Simulation summary

compound	space group	case	theory	HSE06-D4 adsorption energy of CO [eV]
ordered CdSn$_{0.5}$Si$_{0.5}$N$_{2}$(010)	Pmn2$_{1}$	-	the study of adsorption in HSE06+D4 (starting from r2SCAN's structures)	-0.85
Nb$_{4}$Se$_{10}$W(001)	Cmcm	slab: large	the study of adsorption in HSE06+D4 (starting from r2SCAN+rVV10's structures)	-0.13
Sc2InN	P63/mmc	(0001) surface	the study of adsorption in HSE06+D4 (starting from r2SCAN's structures)	-3.09
F$_{6}$NaU(100)	Fm$\bar{3}$m	-	the study of adsorption in HSE06+D4 (starting from r2SCAN+rVV10's structures)	-0.21